Computed values

r2SCAN meta-GGA run on Al2CuIrNi2Ti2 (P-4m2) finished: stiffness coefficient c11 = 300 GPa, stiffness coefficient c12 = 76.8 GPa, stiffness coefficient c13 = 178 GPa, stiffness coefficient c33 = 201 GPa, stiffness coefficient c44 = 107 GPa, stiffness coefficient c66 = 21.2 GPa
r2SCAN meta-GGA run on chromium palladium boride (Cr3PdB3) (Cmcm) finished: stiffness coefficient c11 = 274 GPa, stiffness coefficient c12 = 93.9 GPa, stiffness coefficient c13 = 150 GPa, stiffness coefficient c22 = 266 GPa, stiffness coefficient c23 = 102 GPa, stiffness coefficient c33 = 305 GPa
r²SCAN+rVV10 run on F4H6N2Sn (P21/c) finished: stiffness coefficient c44 = 15.8 GPa, stiffness coefficient c55 = 15.7 GPa, stiffness coefficient c66 = 6.1 GPa, stiffness coefficient c15 = -13.0 GPa, stiffness coefficient c25 = -3.2 GPa, stiffness coefficient c35 = -8.0 GPa
r2SCAN meta-GGA run on BaPdInSn2 intermetallic (I4mm) finished: stiffness coefficient c11 = 97.1 GPa, stiffness coefficient c12 = 29.9 GPa, stiffness coefficient c13 = 45.5 GPa, stiffness coefficient c33 = 93.3 GPa, stiffness coefficient c44 = 26.8 GPa, stiffness coefficient c66 = 25.4 GPa
r2SCAN meta-GGA run on SrNi2In5 intermetallic (Immm) finished: stiffness coefficient c44 = 34.7 GPa, stiffness coefficient c55 = 36.4 GPa, stiffness coefficient c66 = 43.7 GPa
r2SCAN meta-GGA run on BaCa3Pt intermetallic (Pm-3m) finished: stiffness coefficient c11 = 50.2 GPa, stiffness coefficient c12 = 17.2 GPa, stiffness coefficient c44 = 12.7 GPa
r2SCAN meta-GGA run on YbRhIn2 intermetallic (Cmcm) finished: stiffness coefficient c11 = 109 GPa, stiffness coefficient c12 = 61.4 GPa, stiffness coefficient c13 = 86.8 GPa, stiffness coefficient c22 = 114 GPa, stiffness coefficient c23 = 59.0 GPa, stiffness coefficient c33 = 109 GPa
r2SCAN meta-GGA run on Ca5Au4Bi intermetallic (P4/mmm) finished: stiffness coefficient c11 = 73.8 GPa, stiffness coefficient c12 = 42.6 GPa, stiffness coefficient c13 = 39.4 GPa, stiffness coefficient c33 = 78.2 GPa, stiffness coefficient c44 = 23.3 GPa, stiffness coefficient c66 = 16.4 GPa
r2SCAN meta-GGA run on ZnHf3N2 (P63/mmc) finished: stiffness coefficient c11 = 338 GPa, stiffness coefficient c12 = 79.2 GPa, stiffness coefficient c13 = 140 GPa, stiffness coefficient c33 = 245 GPa, stiffness coefficient c44 = 98.4 GPa
r2SCAN meta-GGA run on magnesium indium silicide (Mg2InSi) (P21/m) finished: stiffness coefficient c11 = 83.2 GPa, stiffness coefficient c12 = 35.3 GPa, stiffness coefficient c13 = 44.8 GPa, stiffness coefficient c22 = 119 GPa, stiffness coefficient c23 = 28.8 GPa, stiffness coefficient c33 = 63.0 GPa
r2SCAN meta-GGA run on ZrNiZn2 intermetallic (Cmcm) finished: stiffness coefficient c44 = 65.9 GPa, stiffness coefficient c55 = 99.7 GPa, stiffness coefficient c66 = 27.7 GPa
r2SCAN meta-GGA run on calcium tungsten oxide (Ca3WO6) (C2/m) finished: stiffness coefficient c11 = 235 GPa, stiffness coefficient c12 = 52.8 GPa, stiffness coefficient c13 = 89.6 GPa, stiffness coefficient c22 = 219 GPa, stiffness coefficient c23 = 107 GPa, stiffness coefficient c33 = 234 GPa
r2SCAN meta-GGA run on Mg3AgBi intermetallic (P21/m) finished: stiffness coefficient c11 = 65.9 GPa, stiffness coefficient c12 = 24.2 GPa, stiffness coefficient c13 = 36.1 GPa, stiffness coefficient c22 = 80.5 GPa, stiffness coefficient c23 = 31.8 GPa, stiffness coefficient c33 = 74.9 GPa
r2SCAN meta-GGA run on Ta6W5Ru (Immm) finished: stiffness coefficient c44 = 89.6 GPa, stiffness coefficient c55 = 124 GPa, stiffness coefficient c66 = 90.4 GPa
r2SCAN meta-GGA run on Mg4In2Ga3 (C2/m) finished: stiffness coefficient c44 = 15.7 GPa, stiffness coefficient c55 = 13.8 GPa, stiffness coefficient c66 = 14.2 GPa, stiffness coefficient c15 = -2.7 GPa, stiffness coefficient c25 = 3.1 GPa, stiffness coefficient c35 = 1.0 GPa
r2SCAN meta-GGA run on Y2ScZrAs4 (P2/m) finished: stiffness coefficient c46 = 21.7 GPa
r²SCAN+rVV10 run on FO3Tc (P21/c) finished: stiffness coefficient c11 = 34.1 GPa, stiffness coefficient c12 = 15.1 GPa, stiffness coefficient c13 = 23.0 GPa, stiffness coefficient c22 = 37.1 GPa, stiffness coefficient c23 = 12.9 GPa, stiffness coefficient c33 = 77.9 GPa
r2SCAN meta-GGA run on sodium niobium sulfide (NaNbS6) (Cc) finished: stiffness coefficient c11 = 28.4 GPa, stiffness coefficient c12 = 16.4 GPa, stiffness coefficient c13 = 18.1 GPa, stiffness coefficient c22 = 30.5 GPa, stiffness coefficient c23 = 13.8 GPa, stiffness coefficient c33 = 69.9 GPa
r²SCAN+U run on calcium vanadium oxide (CaV5O7) (P21/m) finished: stiffness coefficient c11 = 311 GPa, stiffness coefficient c12 = 110 GPa, stiffness coefficient c13 = 145 GPa, stiffness coefficient c22 = 292 GPa, stiffness coefficient c23 = 132 GPa, stiffness coefficient c33 = 253 GPa
r2SCAN meta-GGA run on HfTiAu6 intermetallic (Pmm2) finished: stiffness coefficient c11 = 261 GPa, stiffness coefficient c12 = 120 GPa, stiffness coefficient c13 = 110 GPa, stiffness coefficient c22 = 207 GPa, stiffness coefficient c23 = 146 GPa, stiffness coefficient c33 = 267 GPa
r2SCAN meta-GGA run on LaNi5Sn intermetallic (P63/mmc) finished: stiffness coefficient c11 = 196 GPa, stiffness coefficient c12 = 130 GPa, stiffness coefficient c13 = 85.1 GPa, stiffness coefficient c33 = 263 GPa, stiffness coefficient c44 = 48.5 GPa
r²SCAN+rVV10 run on La4BiAs2Se (P2/m) finished: stiffness coefficient c11 = 117 GPa, stiffness coefficient c12 = 35.2 GPa, stiffness coefficient c13 = 49.3 GPa, stiffness coefficient c22 = 117 GPa, stiffness coefficient c23 = 49.5 GPa, stiffness coefficient c33 = 103 GPa
r2SCAN meta-GGA run on Co2GaHf2InIr2 (P-4m2) finished: stiffness coefficient c11 = 312 GPa, stiffness coefficient c12 = 100 GPa, stiffness coefficient c13 = 157 GPa, stiffness coefficient c33 = 257 GPa, stiffness coefficient c44 = 104 GPa, stiffness coefficient c66 = 53.7 GPa
r2SCAN meta-GGA run on barium calcium silver fluoride (BaCaAgF7) (P21/c) finished: stiffness coefficient c44 = 25.1 GPa, stiffness coefficient c55 = 19.5 GPa, stiffness coefficient c66 = 25.9 GPa, stiffness coefficient c15 = 2.1 GPa, stiffness coefficient c25 = -7.9 GPa, stiffness coefficient c35 = 2.7 GPa